rutile WO2, (001) surface plane, 6.7 Å thick | r2SCAN meta-GGA (remark: doubtful: it includes the strain energy of another functional's geometry) | surface formation energy: 1.76 J/m²
WC-type VN, (11-20) surface plane, 4.1 Å thick | RPBE | electron work function: 3.85 eV [measured: VN (Fm-3m): work function 3.56 eV]
ZrTi2V2N5 (Immm) | GGA-PBE | density of states N(E) averaged over approximately EF ± 0.4 eV: 0.619 states/eV per atom
Sc3AlN4 (P4/mmm), neutral N vacancy (next to 6 Sc), 32-atom cell, from the pure elements | GGA-PBE (remark: doubtful: it includes the strain energy of another functional's geometry) | formation energy E_f: 3.81 eV
ZnSnO3 (R32), neutral O vacancy (site 2 of 2), 40-atom cell, from the pure elements | GGA-PBE (remark: doubtful) | formation energy E_f: 3.09 eV
Bi2Se (I41/amd), phosphorus incorporated on the selenium sublattice, 1/8 substitution | PET-MAD-S 1.6 (machine-learned potential) | ΔE_sub: 1.06 eV
GaTaTe4 (P2/m), isolated sheet, 3 monolayers | DFT-LDA | electron work function: 5.10 eV
ordered Cs0.25Rb0.75AsO2 (Pm) | r2SCAN meta-GGA | mean atomic volume: 20.6 Å³ per atom
PbCdTe2 (R-3m), neutral lead antisite on the tellurium site, supercell size: 28 atoms, reference: pure elements | PET-OMAD-S (machine-learned potential) | formation energy E_f: 1.46 eV
CuPt-ordered Ga2PAs (R3m), (11-20) surface, 11.8 Å film | HSE06@PBE | electron affinity (EA): 3.82 eV
GeSi2O6 (C2), gallium incorporated on the germanium sublattice, 1/4 substitution | GGA-PBEsol | unit-cell parameter a: 8.767 Å | length of lattice vector b: 4.936 Å | c-axis lattice parameter: 5.523 Å | mean distance between the dopant and its 4 nearest neighbours: 1.818 Å | relative change in volume per atom: 1.474 %
ScTaMnCo (P4mm), (110) surface plane, 8.6 Å thick | SevenNet-0 (machine-learned potential) | surface formation energy: 1.70 J/m²